Calculated properties

| formula | space group | functional | highest spin moment of any atom [Bohr magnetons] |
|---|---|---|---|
| Li3 Ni3 O8 V1 | R-3m, rhombohedral | r2SCAN meta-GGA | 1.230 |
| KMo2Mn2O10 | C2/m | r2SCAN meta-GGA | 3.610 |